DFT results

## Si₀.₅Ge₀.₅(100)-(2×1) slab with every dimer atom bonded to a single F, etch step (*Ge)2GeF2 + HF(g) → (*Ge)GeF3 + *GeH (HF breaking the Ge-Ge back bond; once the site has reacted with 1 F2), 1.22 nm² supercell
RPBE//r²SCAN+rVV10 results
remark: not checked against measurements; one random arrangement of the alloy
adsorption energy before reaction (negative if bound): -0.05 eV
reaction energy (from the separated reactants to the product): 0.34 eV

## Ru(cymene)(chd) adsorbed on Ru(0001) precovered with 10.1 H per nm², 1.59 nm² cell, chd: 1,3-cyclohexadiene, cymene: p-cymene
optB88-vdW//rev-vdW-DF2 results
remark: the same calculation in rev-vdW-DF2 missed its lab check on clean surfaces; the search may have missed a lower arrangement of the layer
adsorption energy (negative if bound): -1.40 eV
change in adsorption energy from the clean surface (positive if weaker): 0.36 eV

## amorphous SiO₂ with 4.1 OH/nm², reaction [CHO2]* + HfCp(NMe2)3 → NMe2* + [CHO2]Hf(C5H5)(NMe2)2 (HfCp(NMe2)3 = (cyclopentadienyl)tris(dimethylamido)hafnium) at a full inhibitor layer of HCOOH (bound by HCOOH + OH* → CHO2* + H2O; 4.1 per nm²), less one molecule per cell,, 1.45 nm² surface unit cell, gas-phase pressure of 10 Pa
transition-state theory on optB88-vdW//r²SCAN+rVV10 results
remark: not checked against measurements; from a constrained structure, not a true saddle; one patch of a glass that a learned potential made; the separated products may be too high; the slab has a lower form; with estimated vibrations
log10 of the net rate per site in s⁻¹, ignoring competing reactions (150 °C): -1.2
log10 of the net rate per site in s⁻¹, ignoring competing reactions (250 °C): -1.9
log10 of the net rate per site in s⁻¹, ignoring competing reactions (350 °C): -2.4

## amorphous InGaZnO4, O atom (neighbours Ga at 1.93 Å (which has 5 O), Zn at 2.15 Å (4 O), In at 2.23 Å (6 O), In at 2.23 Å (4 O); 2.47 Å from the defect) at an O vacancy (charge +2; the missing O was bonded to 1 In, 1 Ga and 1 Zn; nearest metals Ga at 2.1 Å, Zn at 2.1 Å, In at 2.5 Å, Ga at 3.0 Å and Zn at 3.4 Å)
r²SCAN with half a core hole results
remark: such values missed their lab check; a learned potential made the glass
shift of the onset of the O K-edge absorption (relative to the same atom without the defect): 0.05 eV
shift of the centroid of the O K-edge absorption (relative to the same atom without the defect): -0.07 eV

## the gas-phase dissociation Hdmamp → CH3C(CH2)(CH3)OH + NMe2, parent molecule: 1-dimethylamino-2-methyl-2-propanol
r²SCAN-D4//ωB97X-D3(BJ) results
remark: not checked against measurements
bond dissociation energy at 0 K: 2.95 eV

## Si₂H₆* dissociation to 2 SiH₃* on Rh(111) pre-covered with 6.0 Cl atoms/nm², supercell area of 1.01 nm²
RPBE//rev-vdW-DF2 results
remark: not checked against measurements; it may split as it lands; a bond is so stretched that an adsorbate may be little more than its pieces; an adsorbed state may be short-lived
reaction energy (each species adsorbed separately): -2.25 eV

## CH₃CN adsorbed on the (111) facet of CoSi₂ with Si as the terminating layer
rev-vdW-DF2 results
remark: this method missed its lab check
adsorption energy (negative if bound): -1.25 eV
formation energy (against CH4(g), NH3(g) and H2(g)): 2.16 eV

## NiSi(010) without adsorbates, in the Pnma convention that takes b as the shortest axis, reaction aniline → C6H6N* + H* (by C-H scission), 1.13 nm² surface unit cell, gas-phase pressure of 10 Pa
transition-state theory on rev-vdW-DF2//r²SCAN+rVV10 results
remark: this method missed its lab check on sticking probabilities; assumes that the H is carried off; the slab has a lower form; with estimated vibrations
log10 of the net rate per site in s⁻¹, ignoring competing reactions (150 °C): 0.0
log10 of the net rate per site in s⁻¹, ignoring competing reactions (250 °C): 2.5
log10 of the net rate per site in s⁻¹, ignoring competing reactions (350 °C): 3.5
log10 of the net rate per site in s⁻¹, ignoring competing reactions (450 °C): 2.8

## c-BN, S on the N site (S_N), charge +1, atom: N with 4 B at 1.53 to 1.58 Å, 2.6 Å from the defect
r2SCAN meta-GGA results
Bader charge of N (ground state): -2.18 e
change in the Bader charge of N (from the perfect crystal): 0.01 e

## gas-phase reaction BMe3 + H2O → BMe2(OH) + CH4
CCSD(T)//PBE0-D3(BJ) results
reaction enthalpy at 298 K: -136.2 kJ/mol

## free-standing HfO₂ slab (parent phase: monoclinic P21/c, orientation: (001), cation layers: 6), 1 NH₃(ads) per side per cell, cell area 26 Å²
r²SCAN on r²SCAN+rVV10 geometries results
remark: not checked against measurements; sensitive to the arrangement of H
magnitude of the difference between its faces' vacuum levels: 0.18 eV

## Si(CH₃)₂* dissociation into SiCH₃* and CH₃* on Mo(110)
optB88-vdW//rev-vdW-DF2 results
remark: not checked against measurements
reaction energy (each species adsorbed separately): -0.83 eV